crystal; case; functional; remark; (+1/0) charge transition level above the VBM at -1% strain under uniaxial stress along [110], most favorable defect orientation [eV]
diamond cubic Si; F_{i}–Zn_{Si} pair, in its lowest form at each charge; HSE06 hybrid DFT; "the spin is unsure; a charge isn't stable at this strain"; -0.029